WMoS4 (space group P-6m2) / r²SCAN+rVV10 / dω/dP of the highest-frequency phonon: 2.6 cm-1/GPa / Grueneisen coefficient of the highest-lying vibrational mode: 0.22 / minimum mode Grüneisen parameter for frequencies at or above 50 cm-1: 0.2 / bulk modulus B: 41 GPa
BiSb₇Te₁₂ (space group C2/m) / r²SCAN+rVV10 / dω/dP of the highest-frequency phonon: 2.0 cm-1/GPa / Grueneisen coefficient of the highest-lying vibrational mode: 0.34 / minimum mode Grüneisen parameter for frequencies at or above 50 cm-1: 0.0 / bulk modulus B: 29 GPa
CdSnAsP (space group I212121) / r²SCAN+rVV10 / dω/dP of the highest-frequency phonon: 7.2 cm-1/GPa / Grueneisen coefficient of the highest-lying vibrational mode: 1.36 / minimum mode Grüneisen parameter for frequencies at or above 50 cm-1: -2.2 / bulk modulus B: 62 GPa
BaAl2Si2O8 (space group P-3) / r2SCAN / dω/dP of the highest-frequency phonon: 6.2 cm-1/GPa / Grueneisen coefficient of the highest-lying vibrational mode: 0.45 / minimum mode Grüneisen parameter for frequencies at or above 50 cm-1: -1.15 / bulk modulus B: 87 GPa
Y₂Zn₁₇ (space group R3̄m) / r2SCAN / dω/dP of the highest-frequency phonon: 5.0 cm-1/GPa / Grueneisen coefficient of the highest-lying vibrational mode: 1.85 / minimum mode Grüneisen parameter for frequencies at or above 50 cm-1: 1.5 / bulk modulus B: 95 GPa
Pd₅Cu₅B₂ (space group F4̄3m) / r2SCAN / dω/dP of the highest-frequency phonon: 5.6 cm-1/GPa / Grueneisen coefficient of the highest-lying vibrational mode: 1.86 / minimum mode Grüneisen parameter for frequencies at or above 50 cm-1: 1.4 / bulk modulus B: 188 GPa
Gd₃InN (space group Pm3̄m) / r2SCAN / dω/dP of the highest-frequency phonon: 8.6 cm-1/GPa / Grueneisen coefficient of the highest-lying vibrational mode: 2.21 / minimum mode Grüneisen parameter for frequencies at or above 50 cm-1: 0.6 / bulk modulus B: 85 GPa
ordered CoGa₀.₅Al₀.₅ (space group Fm3̄m) / r2SCAN / dω/dP of the highest-frequency phonon: 3.2 cm-1/GPa / Grueneisen coefficient of the highest-lying vibrational mode: 1.63 / minimum mode Grüneisen parameter for frequencies at or above 50 cm-1: 1.63 / bulk modulus B: 175 GPa
LaBN₂ (space group P1̄) / r2SCAN / dω/dP of the highest-frequency phonon: 4.1 cm-1/GPa / Grueneisen coefficient of the highest-lying vibrational mode: 0.40 / minimum mode Grüneisen parameter for frequencies at or above 50 cm-1: -0.12 / bulk modulus B: 119 GPa
CoPt7 (space group Fm-3m) / r2SCAN / dω/dP of the highest-frequency phonon: 2.1 cm-1/GPa / Grueneisen coefficient of the highest-lying vibrational mode: 2.60 / minimum mode Grüneisen parameter for frequencies at or above 50 cm-1: 1.9 / bulk modulus B: 257 GPa
Sr5P3F (space group P63/mcm) / r²SCAN+rVV10 / dω/dP of the highest-frequency phonon: 6.6 cm-1/GPa / Grueneisen coefficient of the highest-lying vibrational mode: 1.19 / minimum mode Grüneisen parameter for frequencies at or above 50 cm-1: 0.5 / bulk modulus B: 48 GPa
lithium aluminum diselenide (LiAlSe₂) (space group Pna2₁) / r2SCAN / dω/dP of the highest-frequency phonon: 6.1 cm-1/GPa / Grueneisen coefficient of the highest-lying vibrational mode: 0.63 / minimum mode Grüneisen parameter for frequencies at or above 50 cm-1: -0.7 / bulk modulus B: 40 GPa
L10-ordered MnGa / r2SCAN / dω/dP of the highest-frequency phonon: 5.4 cm-1/GPa / Grueneisen coefficient of the highest-lying vibrational mode: 2.37 / minimum mode Grüneisen parameter for frequencies at or above 50 cm-1: 1.97 / bulk modulus B: 100 GPa
Sr2LaIrO6 (space group R-3) / r2SCAN / dω/dP of the highest-frequency phonon: 6.5 cm-1/GPa / Grueneisen coefficient of the highest-lying vibrational mode: 1.13 / minimum mode Grüneisen parameter for frequencies at or above 50 cm-1: 0.01 / bulk modulus B: 128 GPa
SrZn2As2 (space group P-3m1) / r2SCAN / dω/dP of the highest-frequency phonon: 5.7 cm-1/GPa / Grueneisen coefficient of the highest-lying vibrational mode: 1.82 / minimum mode Grüneisen parameter for frequencies at or above 50 cm-1: 0.9 / bulk modulus B: 62 GPa
TmH2 (space group Fm-3m) / r2SCAN / dω/dP of the highest-frequency phonon: 12.6 cm-1/GPa / Grueneisen coefficient of the highest-lying vibrational mode: 1.00 / minimum mode Grüneisen parameter for frequencies at or above 50 cm-1: 1.0 / bulk modulus B: 95 GPa